Calculated properties

We ran AM05 on alpha-Li3N (+2% biaxial strain in the (0001) plane) (remark: without LO-TO splitting) and found that its maximum zone-center phonon frequency (no LO-TO splitting) is 681 cm^-1.
When CrNb4 (space group I4/m, tetragonal) (on the lattice of TaNb4) is calculated with LDA, the density of states within about 0.2 eV of the Fermi energy is 1.404 states/eV per atom.
We ran PET-OMat-S (machine-learned potential) on WCoGe (space group Pnma, orthorhombic) (remark: without LO-TO splitting) and found that its maximum zone-center phonon frequency (no LO-TO splitting) is 313 cm^-1.
When In2Ga3P4As (space group Cm, monoclinic) (-2% uniaxial strain along [100]) is calculated with HSE06, the theoretical Eg^dir is 1.772 eV, the ΔE vs. the undeformed cell is 4.067 meV/atom and the longitudinal stress in uniaxial tension (+) or compression (−) is -2.745 GPa.